Simulation summary

When C7H11MnN2O4P in #4 is calculated with r²SCAN+rVV10, the computed band gap is 1.59 eV.

When N on O's site next to a vacancy of Zn in InGaZnO4 in P2/m (an ordered alloy) is calculated with PBE0 (remark: the host may rearrange around N_O–v_Zn(+1); N_O–v_Zn can rearrange into a lower defect), the transition level above valence band (+1/-2) is 2.62 eV.

We ran r2SCAN meta-GGA on the Sc_Tl + Tl_Sc antisite pair in TlScF4 in #15 (charge: 0) and found that its energy to exchange two nearby atoms is 1.71 eV.

We ran r²SCAN+rVV10 on KTlHgS2 in #13 and found that its energy above hull is 78 meV/atom, its cohesive energy is 2.65 eV/atom, its density is 5.54 g/cm³ and its formation energy with spin-orbit coupling is -0.604 eV/atom.

When Zn on Si's site next to interstitial H in diamond cubic Si in Fd-3m is calculated with r2SCAN meta-GGA, the binding energy (positive if they attract) (Zn_Si(-1) + H_i(+1) → Zn_Si–H_i(0)) is 1.40 eV and the binding energy (positive if they attract) (Zn_Si(-2) + H_i(+1) → Zn_Si–H_i(-1)) is 1.73 eV.

We ran r²SCAN with HSE06 band edges on the Li_{Cd} defect in CuCdGaS3 in #8 (in the growth that favours it most) and found that its formation energy with Fermi level at valence band top (charge 0) is 0.56 eV and its formation energy with Fermi level at valence band top (charge -1) is 0.63 eV.

When a neutral In vacancy in InGa3Sb4 in P-43m (In-rich) is calculated with r²SCAN+rVV10, the defect formation energy is 2.03 eV.

We ran r²SCAN with HSE06 band edges on the Mg_{Y} defect in Y3CuGeSe7 in #173 (remark: further charges may be stable) and found that its transition level above valence band (0/-1) is 0.43 eV and its transition level below conduction band (0/-1) is 1.63 eV.

When a (001)-oriented Y2Ni3PdGa4 surface in #115 (terminated by Ga over NiPd) is calculated with r2SCAN meta-GGA, the work function is 4.41 eV.

When As vacancy in MgBeSn2As4 in I-4 (in the growth that favours it most) is calculated with r²SCAN+rVV10 with HSE06 band edges, the formation energy with Fermi level in mid gap is 1.47 eV.

When the V_{Sr} defect in Sr3Ta6Si4O26 in #189 is calculated with r²SCAN with HSE06 band edges, the transition level above valence band (+2/+1) is 0.36 eV and the transition level below conduction band (+2/+1) is 4.35 eV.

When the (100) surface of MgB4O7 in Cmcm (ending in O over B) is calculated with r2SCAN meta-GGA, the outer atoms move out from slab middle (O) is 0.06 Å.

When a (101)-oriented Si2BAs surface in #122 (terminated by a half layer of Si over As, from the bulk band edges) is calculated with r2SCAN meta-GGA, the electron affinity is 4.67 eV.

We ran r²SCAN+rVV10 on a (001)-oriented C24H24Cl6Cu2N4O8 surface in #2 (terminated by H (out of CuO2H3) over C, N, H (out of CH), C (out of CCl), N, CH, C, C, C (out of CCl) and H, from the bulk band edges) and found that its electron affinity is 4.01 eV.

We ran r²SCAN+rVV10 with HSE06 band edges on the Cr_{Zn} defect in CdZnTe2 in #160 (in the growth that favours it most) (remark: further charges may be stable) and found that its formation energy with Fermi level in mid gap is 0.71 eV.

We ran r2SCAN meta-GGA on a self-trapped hole (STH) in rutile magnesium fluoride in #136 and found that its trapping energy is 1.42 eV, its level above valence band is 3.57 eV, its distortion energy is 2.15 eV and its hopping barrier is 0.07 eV.

We ran HSE06 hybrid DFT on a (110)-oriented ScAlN2 surface in #26 (terminated by ScAlN2 over ScAlN2, from the bulk band edges) and found that its ionization potential is 5.08 eV.

When Re on Mo's site in 2H-MoTe2 in P63/mmc (in the growth that favours it most) is calculated with r²SCAN+rVV10 with HSE06 band edges, the formation energy with Fermi level at valence band top (charge +1) is 0.18 eV, the formation energy with Fermi level at valence band top (charge 0) is 1.07 eV and the formation energy with Fermi level at valence band top (charge -1) is 2.23 eV.

When the Se_{i} defect in As2Se3 (arsenic triselenide) in #12 is calculated with r²SCAN+rVV10 with HSE06 band edges (remark: further charges may be stable), the transition level above valence band (+2/+1) is 0.06 eV, the transition level below conduction band (+2/+1) is 1.00 eV, the transition level above valence band (+1/0) is 0.13 eV and the transition level below conduction band (+1/0) is 0.93 eV.

When a (102)-oriented MgMnGa4Se8 surface in #81 (terminated by Se over MgGa2Se3, from the bulk band edges) is calculated with HSE06 hybrid DFT, the electron affinity is 3.84 eV.

We ran r²SCAN+rVV10 on a learned potential's paths on migration of the K vacancy in K2P2S6 in #71 (ion charge: 1, path: the easiest that leads in all three directions) and found that its migration barrier in all three directions is 1.27 eV.

When the Sb_{Sn} defect in Pt2SnS6 in #12 is calculated with r²SCAN+rVV10 with HSE06 band edges, the transition level above valence band (+1/0) is 1.38 eV, the transition level below conduction band (+1/0) is 0.55 eV, the transition level above valence band (0/-1) is 1.79 eV and the transition level below conduction band (0/-1) is 0.14 eV.

We ran HSE06 hybrid DFT on Al on Si's site next to Zr on Si's site in α-quartz SiO2 in P3221 and found that its net spin moment (charge 0) is 1 μB and its net spin moment (charge -1) is 0 μB.

We ran r2SCAN meta-GGA on a (111)-oriented cubic Laves phase ScCo2 surface (terminated by a half layer of Co over Sc) and found that its tensile surface stress averaged over directions is 2.5 N/m.